DFT results

- Sr2ZnO3 (Pnma), zinc antisite on the strontium site, 4c (0.22, 0.25, 0.95): r²SCAN with HSE06 band edges zero-phonon line energy E_ZPL for capture of an electron by the defect with charge +1 3.60 eV, relaxation energy for electron capture in charge state +1 0.81 eV, average phonon energy ⟨ħω⟩ for electron trapping at a defect of charge +1 48 meV, Huang–Rhys factor S (lower bound, electron capture, q = +1) 16.8, classical electron capture barrier for charge state +1 2.41 eV, peak emission energy E_em for electron capture at charge +1 (if radiative) 2.79 eV
- Pb0.938Cr0.062S (Fm-3m), random alloy: r²SCAN+rVV10 volume per atom 25.7 Å3/atom